First-principles data

a 3-atom Sb cluster on bare ZrN(100), lowest flat-lying form by r2SCAN+rVV10 → shortest Sb-Sb distance in the cluster 2.83 Å, closest contact with a surface Zr atom 3.06 Å, Bader charge transfer from the cluster to the support (positive when the cluster loses electrons) -1.36 e, Hirshfeld-partitioned net spin moment on the supported cluster 0.0 μB, cluster adhesion energy referenced to the unrelaxed gas-phase cluster in its supported shape (positive means bound) 4.81 eV
a 4-atom Sb cluster on β-Si3N4(10-10) with 4.5 NH2 and 4.5 NH per nm², lowest heaped or upright form by r2SCAN+rVV10 → shortest Sb-Sb distance in the cluster 2.81 Å, closest contact with a surface H atom 3.07 Å, Bader charge transfer from the cluster to the support (positive when the cluster loses electrons) 0.05 e, Hirshfeld-partitioned net spin moment on the supported cluster 0.0 μB, cluster adhesion energy referenced to the unrelaxed gas-phase cluster in its supported shape (positive means bound) 0.73 eV